Task: estimate the r2SCAN meta-GGA result for a (001) slab of RhCo (C2/m, no. 12) (17.3 Å thick) (remark: doubtful).
Answer: E_vac − E_F 4.55 eV

Q: What does r2SCAN meta-GGA give for MnPd5Bi (P4/mmm, no. 123)?
A: The density of states within about 0.4 eV of the Fermi energy is 0.421 states/eV per atom, the spin polarization around the Fermi energy is 9.15 % and the maximum site-projected spin moment is 4.322 μB.

Task: estimate the DFT (PBEsol) result for CoNi3Pt4 (P1).
Answer: total magnetic moment per atom 0.69 μB per atom

Q: What does HSE06 hybrid DFT give for ScAl2N3 (Cm, no. 8)?
A: The calculated widest DOS gap near the Fermi level E_F is 4.865 eV and the calculated electronic gap between occupied and empty levels is 4.865 eV.

Q: What does r2SCAN+D3(BJ) give for Cd substituting for Mo in wolframite-type MgMoO4 (P2/c) (1 in 4)?
A: The total magnetic moment per cell is 4 μB and the maximum site-projected spin moment is 0.888 μB.

Q: What does DFT (PBEsol) give for a (100) slab of LaRh2B2N (I4/mmm, no. 139) (9.7 Å thick)?
A: The surface energy σ is 2.13 J/m².

Q: What does sX-LDA give for the neutral Cl_i defect in TlHgInCl6 (P312, no. 149) (calculated in a cell of 27 atoms) (remark: doubtful)?
A: The calculated widest DOS gap near the Fermi level E_F is 2.312 eV.

Q: What does TM give for Pt7Au2 (P-31m, no. 162) (remark: doubtful: it includes the strain energy of another functional's geometry)?
A: The formation energy per atom is 0.05 eV/atom.